First-principles data

We ran GGA-PBEsol on MgZn3S3Se [R3m] and found that its static dielectric constant is 9. When NaScPb₂O₆ [R3, rhombohedral] (ε_biax = +0.5% in the (101̄0) plane) is calculated with r²SCAN, the static dielectric constant is 15. When BaV₂PdO₈ [P3̄, trigonal] (ε_biax = -2% in the (112̄0) plane) is calculated with GGA-PBEsol, the static dielectric constant is 12. When AuAlS2 [P2/c] is calculated with GGA-PBEsol (remark: doubtful), the static dielectric constant is 13. When CuAl₂Se₃I [Cm, monoclinic] (pressurized to 4 GPa) is calculated with r²SCAN, the static dielectric constant is 8. When BiVO4 [Pbcn] is calculated with GGA-PBEsol, the static dielectric constant is 45. Experiment gives BiVO4 (C2/c) a static permittivity of 68 (ceramic, microwave frequency). We ran r²SCAN on CsTiO₆I [P312, trigonal] (ε_biax = -3% in the (0001) plane) and found that its static dielectric constant is 9. When Mg₄ZrSnO₈ [P2/m, monoclinic] is calculated with GGA-PBEsol, the static dielectric constant is 14. We ran GGA-PBEsol on KLiZnSe₂ [I4̄m2, tetragonal] and found that its static dielectric constant is 11. When LiAgPb₂I₆ [R3, rhombohedral] (pressurized to 6 GPa) is calculated with r²SCAN, the static dielectric constant is 14. We ran r2SCAN+D3(BJ) on MgO [P42/mnm] and found that its static dielectric constant is 5. Experimentally, MgO (phase not stated) has a static permittivity of 10 (77 K, at 10 GHz). When MgSnO₃ [Imma, orthorhombic] is calculated with GGA-PBEsol, the static dielectric constant is 22. In the lab, MgSnO3 (phase not stated) shows a static permittivity of 33 (ceramic, 293 K, at 1 MHz).